Computed values

Q: What does r²SCAN give for Sr3Al2Si2 (Immm)?
A: The net magnetic moment μ is 0.0 μB per atom.

Q: What does HSE06 give for the bismuth scandium sulfide Bi3ScS6 (Pnnm)?
A: The formation energy per atom is -0.8 eV per atom.

Task: estimate the r²SCAN result for In2GeS (I-42d).
Answer: r2SCAN-BTE κ_l ∥ a at 300 K 8.16 W/mK, κ_L along b at 300 K (r2SCAN, phonon BTE) 8.16 W/mK, lattice thermal conductivity κ_L in the c direction at 300 K from the phonon BTE with the r2SCAN functional 7.86 W/mK, phonon mean-free-path at a normalised accumulated thermal conductivity of 0.5 at 300 K (Peierls–Boltzmann equation, r²SCAN) 121.1 nm, lattice contribution to the thermal conductivity at 300 K (directional average, single isotope per element, r2SCAN + BTE) 8.16 W/mK and relative weight of four-phonon processes in the scattering of heat-conducting phonons at 300 K (r2SCAN Boltzmann transport) 19.7 %

Task: estimate the HSE06 result for the zinc beryllium telluride ZnBe2Te3 (Cc).
Answer: volume per atom 24 A^3/atom